CuAgAl₂Te₄ [I4̄] by HSE (remark: doubtful: it includes the strain energy of another functional's geometry) => mixing enthalpy with respect to I4̄2d AgAlTe₂ and I4̄2d CuAlTe₂ 6.176 meV per atom